r2SCAN gives orthorhombic HfGe2 (Fddd) a Ge quadrupolar coupling constant C_Q (absolute value) of 56.9 MHz and a max. NQR freq. (Ge) of 9.37 MHz.
r2SCAN gives Ba2Pd3CuSn4 (P-4m2) a Cu quadrupolar coupling constant C_Q (absolute value) of 4.44 MHz and a max. NQR freq. (Cu) of 2.22 MHz.
r2SCAN+U+rVV10 gives trigonal Rb3LiCr2Br9 (P-3m1) a Cr quadrupolar coupling constant C_Q (absolute value) of 18.7 MHz and a max. NQR freq. (Cr) of 9.35 MHz.
r2SCAN predicts that tetragonal TiNbPd (P4/nmm) has a Nb quadrupolar coupling constant C_Q (absolute value) of 41.0 MHz, a max. NQR freq. (Nb) of 6.83 MHz, a main component V_zz of the EFG tensor at Pd of -6.01 ×10²¹ V/m², an EFG asymmetry parameter η at the Pd site of 0.00, a Pd quadrupolar coupling constant C_Q (absolute value) of 95.8 MHz and a max. NQR freq. (Pd) of 28.7 MHz.
r2SCAN predicts that BaCo4Ge6 (I-42m) has a Co quadrupolar coupling constant C_Q (absolute value) of 36.1 MHz and a max. NQR freq. (Co) of 7.33 MHz.
r2SCAN gives orthorhombic TiTaP (Pnma) a Ta quadrupolar coupling constant C_Q (absolute value) of 818 MHz, a max. NQR freq. (Ta) of 173 MHz, a main component V_zz of the EFG tensor at P of 3.08 ×10²¹ V/m² and an EFG asymmetry parameter η at the P site of 0.09.
r2SCAN gives WMoCr (I4mm) a Cr quadrupolar coupling constant C_Q (absolute value) of 2.11 MHz and a max. NQR freq. (Cr) of 1.05 MHz.
r2SCAN gives Ca2MgZn9 (R-3m) a Mg quadrupolar coupling constant C_Q (absolute value) of 0.815 MHz and a max. NQR freq. (Mg) of 0.245 MHz.
r2SCAN predicts that tetragonal HfZr2As2 (P4/mbm) has a Zr quadrupolar coupling constant C_Q (absolute value) of 17.5 MHz, a max. NQR freq. (Zr) of 4.93 MHz, a main component V_zz of the EFG tensor at As of 3.75 ×10²¹ V/m², an EFG asymmetry parameter η at the As site of 0.41, an As quadrupolar coupling constant C_Q (absolute value) of 28.2 MHz and a max. NQR freq. (As) of 14.5 MHz.
r2SCAN predicts that La6CoIn2N (P-1) has an In quadrupolar coupling constant C_Q (absolute value) of 18.4 MHz, a max. NQR freq. (In) of 2.88 MHz, a main component V_zz of the EFG tensor at N of -2.06 ×10²¹ V/m², an EFG asymmetry parameter η at the N site of 0.01, a N quadrupolar coupling constant C_Q (absolute value) of 1.02 MHz and a max. NQR freq. (N) of 0.767 MHz.
r2SCAN gives monoclinic LaAsO3 (P2_1/c) an As quadrupolar coupling constant C_Q (absolute value) of 199 MHz and a max. NQR freq. (As) of 100 MHz.
r2SCAN+rVV10 gives monoclinic Cs2LaBiS4 (P2/m) a Bi quadrupolar coupling constant C_Q (absolute value) of 35.8 MHz and a max. NQR freq. (Bi) of 5.80 MHz.
r2SCAN predicts that YFePdGe2 (I-4m2) has a Pd quadrupolar coupling constant C_Q (absolute value) of 21.3 MHz, a max. NQR freq. (Pd) of 6.24 MHz, a main component V_zz of the EFG tensor at Ge of 5.33 ×10²¹ V/m², an EFG asymmetry parameter η at the Ge site of 0.67, a Ge quadrupolar coupling constant C_Q (absolute value) of 25.3 MHz and a max. NQR freq. (Ge) of 4.05 MHz.
r2SCAN gives orthorhombic NaInOSe (Pmc2_1) an In quadrupolar coupling constant C_Q (absolute value) of 145 MHz, a max. NQR freq. (In) of 24.2 MHz, a main component V_zz of the EFG tensor at O of 7.05 ×10²¹ V/m², an EFG asymmetry parameter η at the O site of 0.93, an O quadrupolar coupling constant C_Q (absolute value) of 4.36 MHz and a max. NQR freq. (O) of 1.17 MHz.
r2SCAN+rVV10 predicts that K2RuONBr5 (Pnma) has a Ru quadrupolar coupling constant C_Q (absolute value) of 39.5 MHz, a max. NQR freq. (Ru) of 11.8 MHz, a main component V_zz of the EFG tensor at O of 8.03 ×10²¹ V/m², an EFG asymmetry parameter η at the O site of 0.07, an O quadrupolar coupling constant C_Q (absolute value) of 4.97 MHz and a max. NQR freq. (O) of 1.49 MHz.
r2SCAN+rVV10 predicts that tetragonal TaSb (P4/nmm) has a Sb quadrupolar coupling constant C_Q (absolute value) of 87.3 MHz and a max. NQR freq. (Sb) of 26.2 MHz.
r2SCAN+rVV10 gives CsSnI2Br perovskite (P4/mmm) a Br quadrupolar coupling constant C_Q (absolute value) of 191 MHz and a max. NQR freq. (Br) of 95.5 MHz.
r2SCAN gives tetragonal TiCo4Ge6 (I-42m) a Co quadrupolar coupling constant C_Q (absolute value) of 27.0 MHz and a max. NQR freq. (Co) of 5.73 MHz.
r2SCAN predicts that orthorhombic HfTaB3 (Cmcm) has a Ta quadrupolar coupling constant C_Q (absolute value) of 939 MHz and a max. NQR freq. (Ta) of 201 MHz.
r2SCAN+rVV10 gives monoclinic Rb3GdBr2Cl4 (C2) a Br quadrupolar coupling constant C_Q (absolute value) of 46.2 MHz and a max. NQR freq. (Br) of 23.8 MHz.
r2SCAN+rVV10 gives monoclinic InTaOBr2Cl2 (C2) a Cl quadrupolar coupling constant C_Q (absolute value) of 14.1 MHz and a max. NQR freq. (Cl) of 7.60 MHz.
r2SCAN predicts that monoclinic CaVOS2 (C2/m) has an O quadrupolar coupling constant C_Q (absolute value) of 0.937 MHz and a max. NQR freq. (O) of 0.277 MHz.
r2SCAN+U gives tetragonal AgCuVO4 (I-4) an O quadrupolar coupling constant C_Q (absolute value) of 2.78 MHz and a max. NQR freq. (O) of 0.736 MHz.
r2SCAN+rVV10 gives rhombohedral Ca2NiZn (R3m) a Zn quadrupolar coupling constant C_Q (absolute value) of 18.9 MHz and a max. NQR freq. (Zn) of 5.66 MHz.
r2SCAN predicts that tetragonal ZrRu4Al3 (P4/mmm) has a Ru quadrupolar coupling constant C_Q (absolute value) of 8.35 MHz and a max. NQR freq. (Ru) of 2.37 MHz.
r2SCAN+U+rVV10 predicts that monoclinic Co(OH)2 (C2/m) has an O quadrupolar coupling constant C_Q (absolute value) of 7.14 MHz, a max. NQR freq. (O) of 2.14 MHz, a main component V_zz of the EFG tensor at H of 4.26 ×10²¹ V/m², an EFG asymmetry parameter η at the H site of 0.00, a H quadrupolar coupling constant C_Q (absolute value) of 0.295 MHz and a max. NQR freq. (H) of 0.221 MHz.
r2SCAN predicts that trigonal Na2CoAgH6 (P-3m1) has a H quadrupolar coupling constant C_Q (absolute value) of 0.065 MHz and a max. NQR freq. (H) of 0.051 MHz.
r2SCAN+U gives monoclinic LiMn(SO4)(OH) (P2_1/c) a Mn quadrupolar coupling constant C_Q (absolute value) of 40.1 MHz, a max. NQR freq. (Mn) of 10.8 MHz, a main component V_zz of the EFG tensor at H of 3.82 ×10²¹ V/m², an EFG asymmetry parameter η at the H site of 0.01, a H quadrupolar coupling constant C_Q (absolute value) of 0.264 MHz and a max. NQR freq. (H) of 0.199 MHz.
r2SCAN gives cubic ScRuGa3 (Pm-3m) a Ru quadrupolar coupling constant C_Q (absolute value) of 19.0 MHz and a max. NQR freq. (Ru) of 5.69 MHz.
r2SCAN+rVV10 predicts that BaCeCuSeS2 (Cmcm) has a S quadrupolar coupling constant C_Q (absolute value) of 8.83 MHz and a max. NQR freq. (S) of 4.41 MHz.
r2SCAN gives orthorhombic Sc2HfCu3 (Cmmm) a Hf quadrupolar coupling constant C_Q (absolute value) of 515 MHz and a max. NQR freq. (Hf) of 107 MHz.
r2SCAN+rVV10 gives Na2MgThTe4 (P2/m) a Th quadrupolar coupling constant C_Q (absolute value) of 694 MHz and a max. NQR freq. (Th) of 205 MHz.